DFT results

Task: estimate the DFT-HSE06 result for Fe3Sb4O6F6 [R3m].
Answer: max abs(m) in Fe atomic spheres 3.49 μB

Task: estimate the DFT-HSE06 result for CuCaBaF₆ [Imma].
Answer: max abs(m) in Cu atomic spheres 0.83 μB

Task: estimate the DFT-HSE06 result for Ce5Hf2O12 [C2/m].
Answer: max abs(m) in Ce atomic spheres 0.94 μB

Q: What does DFT-HSE06 give for C₉H₁₀CoO₉ [P1̄]?
A: The max abs(m) in Co atomic spheres is 2.64 μB.

Q: What does DFT-HSE06 give for Fe₅Mn₃Ca₂Sr₆O₂₄ [P2]?
A: The max abs(m) in Fe atomic spheres is 3.57 μB and the max abs(m) in Mn atomic spheres is 2.76 μB.

Task: estimate the DFT-HSE06 result for TbCe₃La₄N₈ [R3̄m] (remark: 4f moments left out).
Answer: max abs(m) in Ce atomic spheres 0.80 μB

Task: estimate the DFT-HSE06 result for MnMg₃₀CuO₃₂ [P4/mmm].
Answer: max abs(m) in Mn atomic spheres 4.21 μB and max abs(m) in Cu atomic spheres 0.76 μB

Task: estimate the DFT-HSE06 result for VSrRbBr₆ [P3̄1c].
Answer: max abs(m) in V atomic spheres 1.85 μB